Calculations on monoclinic GePN3 (space group P21) with r²SCAN yield an elastic stiffness C44 of 64.9 GPa, an elastic stiffness C55 of 70.9 GPa, an elastic stiffness C66 of 130 GPa, an elastic stiffness C15 of 7.6 GPa, an elastic stiffness C25 of -4.2 GPa and an elastic stiffness C35 of -4.8 GPa.
Calculations on tetragonal La5GaSe8 (space group I-4) with r2SCAN+rVV10 and r2SCAN yield an electron–LO-phonon coupling constant α_e of 1.69, a binding energy of the electron polaron of 35 meV, a polaron effective mass m*_p (electron) of 0.94 mₑ, a Fröhlich polaron coupling constant for holes of 1.75, a polaron binding energy for holes of 37 meV and a polaron-renormalized hole effective mass of 0.98 mₑ.
Calculations on monoclinic Sr2Ru3O8 (space group C2/m) with r²SCAN yield an average on-site harmonic force constant for strontium of 121 N/m, an average on-site harmonic force constant for ruthenium of 468 N/m and an average on-site harmonic force constant for oxygen of 190 N/m.
Calculations on monoclinic In2HfSe3 (space group P21/m) with r2SCAN+rVV10 yield a vibrational free energy at 50 K of 18 meV/atom, a vibrational free energy at 100 K of 9 meV/atom, a vibrational free energy at 200 K of -22 meV/atom, a vibrational free energy at 298 K of -65 meV/atom, a vibrational free energy at 600 K of -241 meV/atom and a vibrational free energy at 1000 K of -534 meV/atom.
With r²SCAN, we obtain for Ca2Zr7O16 (space group R-3) an ε_s of 21.1.
With r²SCAN, we obtain for hexagonal Sr3MnN3 (space group P63/m) an rms vibrational amplitude of strontium along a single axis at T = 0 K of 0.042 Å, an rms vibrational amplitude of manganese along a single axis at T = 0 K of 0.040 Å and an rms vibrational amplitude of nitrogen along a single axis at T = 0 K of 0.063 Å.
With r2SCAN + spin-orbit coupling, we obtain for electron carriers in orthorhombic PtSnTe (space group Pca21) (remark: The undoped crystal's own electrons and holes change the coefficient by 10 μV/K or more up to 10¹⁹ per cm³ at 300 K, up to 10²⁰ at 600 K and up to 10²⁰ at 900 K, and the second set's often at heavier doping and lower temperature too. Those values, of which some even have their sign reversed, hang on the gap, and on giving electrons and holes the same relaxation time. r2SCAN usually makes a gap too narrow. HSE06 gives these bands a gap of 0.17 eV) a thermoelectric power (TEP) at 300 K with doping of 1e+18 per cubic centimetre of 81 uV/K, a thermoelectric power (TEP) at 300 K with doping of 1e+19 per cubic centimetre of -95 uV/K, a thermoelectric power (TEP) at 300 K with doping of 1e+20 per cubic centimetre of -83 uV/K and a thermoelectric power (TEP) at 300 K with doping of 1e+21 per cubic centimetre of -34 uV/K.
With r²SCAN, we obtain for rhombohedral Ir2S3 (space group R-3c) a mean vibrational wavenumber of the Ir sublattice of 156 cm-1 and a mean vibrational wavenumber of the S sublattice of 359 cm-1.
With r²SCAN, we obtain for orthorhombic Ca2ZnAsP (space group Cmc21) (remark: signs depend on the cell's orientation) a piezoelectric modulus e15 of -0.08 C/m², a piezoelectric modulus e24 of -0.38 C/m², a piezoelectric modulus e31 of -0.04 C/m², a piezoelectric modulus e32 of -0.69 C/m² and a piezoelectric modulus e33 of 1.05 C/m².
With r²SCAN, we obtain for rhombohedral Sr3ErRhO6 (space group R-3c) (temperature: 600 K) a κ_ph of 2.9 W/(m·K), a lattice thermal conductivity κ_pure of isotopically pure material of 2.9 W/(m·K), a lattice thermal conductivity at a crystallite size of 100 nm of 2.4 W/(m·K), a thermal diffusivity due to phonons of 1.0 mm²/s, an isochoric heat capacity Cv of 2.80 MJ/(m³ K) and a heat-capacity-weighted anharmonic linewidth (% of frequency) of 3.8.
Calculations on orthorhombic Sc4O (space group Cmce) with r²SCAN (remark: without LO-TO splitting) yield an ω_max(Γ) of 376 cm-1.
Calculations on electron carriers in MgGeO3 ilmenite with HSE06 + spin-orbit coupling yield a thermoelectric power (TEP) at 600 K with doping of 1e+18 per cubic centimetre of -449 uV/K, a thermoelectric power (TEP) at 600 K with doping of 1e+19 per cubic centimetre of -255 uV/K and a thermoelectric power (TEP) at 600 K with doping of 1e+20 per cubic centimetre of -95 uV/K.